At the DFT (r2SCAN) level, the (010) face of CaMgAuIn [Cmc21] (15.6 Å film) shows a N(E) within ~0.2 eV of EF of 0.420 states/eV per atom.
At the TM level, the (110) surface of Mg3Au2In [Pmc21] (11.9 Å film) shows an E_vac − EF of 3.88 eV.